Calculated properties

Crystal & System & Theory & Remark & Result \\
\hline
(101) surface of α-cristobalite SiO2 with 4.9 Q³ silanols/nm² & band of the O-H stretch of weakly hydrogen-bonded OH bonded to Si (one mode per cell) at the reacting site before the step O-H* + Hf(NEtMe)4 → O-Hf(NEtMe)3* + HNEtMe, 1.6 nm² per periodic cell & r2SCAN+rVV10 & - & mean length of the stretching bonds 0.968 Å; Cartesian force constant between the bond's two atoms (along the bond) 47.1 eV/Å²; hydrogen-bond length from H to O 2.30 Å \\
Si(100)-(2×1), with one NH2 and one H on each dimer, and every NH2 on the same side of the row & band of the symmetric N-H stretch of NH2 bonded to Hf and Si (one mode per cell) at the reacting site after the step N-H* + HfCl4 → N-HfCl3* + HCl, 1.2 nm² cell & DFT (PBEsol) & the product may have lower forms & mean length of the stretching bonds 1.030 Å \\